Simulation summary

[a collision-limit estimate on ωB97M(2)//PBE0-D3(BJ)] gas-phase reaction CrO2(NH2)2 → CrO2(NH2) + NH2 (remark: not checked against measurements): maximum possible log10 k∞ at 200 °C, k∞ in s⁻¹ = -15.5, maximum possible log10 k∞ at 300 °C, k∞ in s⁻¹ = -9.7, maximum possible log10 k∞ at 400 °C, k∞ in s⁻¹ = -5.6
[a collision-limit estimate on ωB97M-V//PBE0-D3(BJ)] gas-phase reaction V(OiPr)4 → V(OiPr)3 + OiPr (remark: not checked against measurements): maximum possible log10 k∞ at 200 °C, k∞ in s⁻¹ = -16.2, maximum possible log10 k∞ at 300 °C, k∞ in s⁻¹ = -9.6, maximum possible log10 k∞ at 400 °C, k∞ in s⁻¹ = -5.0
[a collision-limit estimate on CCSD(T)//PBE0-D3(BJ)] gas-phase reaction SbCl2(OiPr) → SbCl2 + OiPr (remark: not checked against measurements): maximum possible log10 k∞ at 200 °C, k∞ in s⁻¹ = -15.7, maximum possible log10 k∞ at 300 °C, k∞ in s⁻¹ = -9.5, maximum possible log10 k∞ at 400 °C, k∞ in s⁻¹ = -5.1
[a collision-limit estimate on ωB97M(2)//PBE0-D3(BJ)] the gas-phase reaction TaCl4(acac) → TaCl4 + acac, acac: acetylacetonato (remark: not checked against measurements): maximum possible log10 k∞ at 200 °C, k∞ in s⁻¹ = -25.2, maximum possible log10 k∞ at 300 °C, k∞ in s⁻¹ = -17.1, maximum possible log10 k∞ at 400 °C, k∞ in s⁻¹ = -11.5
[a collision-limit estimate on CCSD(T)//PBE0-D3(BJ)] gas-phase reaction AlH2(SiH3) → AlH(SiH3) + H (remark: not checked against measurements): maximum possible log10 k∞ at 200 °C, k∞ in s⁻¹ = -21.9, maximum possible log10 k∞ at 300 °C, k∞ in s⁻¹ = -15.3, maximum possible log10 k∞ at 400 °C, k∞ in s⁻¹ = -10.6
[a collision-limit estimate on ωB97M(2)//PBE0-D3(BJ)] gas-phase reaction Zn(SiMe3)2 → Zn(SiMe3) + SiMe3 (remark: not checked against measurements): maximum possible log10 k∞ at 200 °C, k∞ in s⁻¹ = -10.4, maximum possible log10 k∞ at 300 °C, k∞ in s⁻¹ = -5.3, maximum possible log10 k∞ at 400 °C, k∞ in s⁻¹ = -1.6
[a collision-limit estimate on ωB97M-V//PBE0-D3(BJ)] gas-phase reaction ZnCl2(NMe3) → ZnCl2 + NMe3 (remark: not checked against measurements): maximum possible log10 k∞ at 200 °C, k∞ in s⁻¹ = 5.7, maximum possible log10 k∞ at 300 °C, k∞ in s⁻¹ = 7.7, maximum possible log10 k∞ at 400 °C, k∞ in s⁻¹ = 9.0
[a collision-limit estimate on r2SCAN-D4//PBE0-D3(BJ)] gas-phase reaction [InCl2(NH2)]2 → 2 InCl2(NH2) (remark: not checked against measurements): maximum possible log10 k∞ at 200 °C, k∞ in s⁻¹ = -5.4, maximum possible log10 k∞ at 300 °C, k∞ in s⁻¹ = -0.7, maximum possible log10 k∞ at 400 °C, k∞ in s⁻¹ = 2.6
[a collision-limit estimate on ωB97M(2)//PBE0-D3(BJ)] the gas-phase reaction [In(NEtMe)]2 → 2 In(NEtMe) (remark: not checked against measurements): maximum possible log10 k∞ at 200 °C, k∞ in s⁻¹ = 6.4, maximum possible log10 k∞ at 300 °C, k∞ in s⁻¹ = 8.7, maximum possible log10 k∞ at 400 °C, k∞ in s⁻¹ = 10.3
[a collision-limit estimate on PBE0-D3(BJ)] gas-phase reaction SiMe(OH)3 → SiMe(OH)2 + OH (remark: not checked against measurements): maximum possible log10 k∞ at 200 °C, k∞ in s⁻¹ = -41.5, maximum possible log10 k∞ at 300 °C, k∞ in s⁻¹ = -31.0, maximum possible log10 k∞ at 400 °C, k∞ in s⁻¹ = -23.7
[a collision-limit estimate on r2SCAN-D4//PBE0-D3(BJ)] gas-phase reaction ZrI(OMe)3 → ZrI(OMe)2 + OMe (remark: not checked against measurements): maximum possible log10 k∞ at 200 °C, k∞ in s⁻¹ = -30.6, maximum possible log10 k∞ at 300 °C, k∞ in s⁻¹ = -21.9, maximum possible log10 k∞ at 400 °C, k∞ in s⁻¹ = -15.7
[a collision-limit estimate on ωB97M(2)//PBE0-D3(BJ)] gas-phase reaction AlCl2(NCO) → AlCl2 + NCO (remark: not checked against measurements): maximum possible log10 k∞ at 200 °C, k∞ in s⁻¹ = -37.1, maximum possible log10 k∞ at 300 °C, k∞ in s⁻¹ = -27.4, maximum possible log10 k∞ at 400 °C, k∞ in s⁻¹ = -20.6